{"compound": "HO₂⁻-mediated Ge–Ge bond oxidation of the Ge model cluster Ge(OH)₃–GeH₃ in water", "system": "multistep oxidation in 1 M etchant with 3 extra explicit solvent waters", "method": "LC-ωPBE-D3(BJ)/SMD//B3LYP-D4", "remark": "this method missed its lab check; ωB97M-V's barriers for Ge and SiGe are far above those from measured etch rates", "Gibbs free energy barrier at 25 °C (largest rise from the reactants or any preceding minimum) [kJ/mol]": 101.8, "log10 of the per-bond transition state theory rate in s⁻¹ at 25 °C in 1 M etchant": -5.0}
{"compound": "the aqueous cleavage of the Ge-H bond of GeH(GeH3)F-H (a cluster model of germanium) by F⁻", "system": "3 further explicit waters, etchant at 1 mol/L, associative path", "method": "ωB97M-V/SMD//B3LYP-D4", "remark": "this method missed its lab check; a lower path may exist; ωB97M-V's barriers for Ge and SiGe are far above those from measured etch rates", "Gibbs free energy barrier at 25 °C (largest rise from the reactants or any preceding minimum) [kJ/mol]": 163.2, "log10 of the per-bond transition state theory rate in s⁻¹ at 25 °C in 1 M etchant": -15.8, "common logarithm of the per-bond second-order rate constant k_2 in L mol⁻¹ s⁻¹ (Eyring theory, 25 °C, infinite dilution)": -15.8}
{"compound": "Si–O bond cleavage in the low-k organosilicate cluster model Si(CH₃)₃–OSiH₃ by HF with HCl in aqueous solution", "system": "explicit solvation by 3 extra waters, 1 molar etchant in preassociated form, direct channel, not via an adduct", "method": "ωB97M-V/SMD//B3LYP-D4", "remark": "this method missed its lab check", "Gibbs free energy barrier at 25 °C (largest rise from the reactants or any preceding minimum) [kJ/mol]": 79.8, "log10 of the Eyring rate constant per bond (s⁻¹) at 25 °C and 1 M preassociated etchant": -1.2}
{"compound": "attack of an F⁻ ion on Ge(GeH₃)(OH)₂–H (a cluster mimicking germanium) with Ge–H bond cleavage under aqueous conditions", "system": "associative pathway, 3 additional explicit waters, etchant concentration 1 mol/L", "method": "r2SCAN-D4/SMD//B3LYP-D4", "remark": "this method missed its lab check; ωB97M-V's barriers for Ge and SiGe are far above those from measured etch rates", "Gibbs free energy barrier at 25 °C (largest rise from the reactants or any preceding minimum) [kJ/mol]": 122.4, "log10 of the per-bond transition state theory rate in s⁻¹ at 25 °C in 1 M etchant": -8.7}